compound & symmetry & functional & remark & hole mass (harmonic mean over directions) [m_e] \\
\hline
GaY2N3 & P-3m1 & GGA-PBEsol & - & 0.517 \\
hexagonal delafossite copper scandium oxide & - & GGA-PBEsol & doubtful & 1.962 \\